Simulation summary

RPBE//r2SCAN+rVV10 predicts that a full inhibitor layer of 1,3-dimethylimidazol-2-ylidene (bound by IMe → C5H7N2* + ½ H2) on clean Cu(111) surface (in-plane cell area 1.48 nm², areal density of 3.4 molecules/nm²) (remark: r2SCAN+rVV10 missed its lab check on layers' densities and losses) has a mean reaction energy per molecule of 0.85 eV and a reaction energy for re-adsorption of the most weakly bound molecule of 2.09 eV.

rev-vdW-DF2//r2SCAN+rVV10 gives a full inhibitor layer of butyltrihydroxysilane (bound by Si(nBu)(OH)3 + H* → SiC4H11O2* + H2O) on amorphous SiO2 surface bearing 4.1 OH groups per nm² (in-plane cell area 1.45 nm², areal density of 2.8 molecules/nm²) (remark: r2SCAN+rVV10 missed its lab check on layers' densities and losses; one patch of a glass that a learned potential made; the slab has a lower form) a mean reaction energy per molecule of -0.76 eV and a reaction energy for re-adsorption of the most weakly bound molecule of -0.86 eV.